La₆Se₅S (C2/m) | r²SCAN+rVV10 | ρλ along the worst axis: 18.7 ×10⁻¹⁶ Ω m²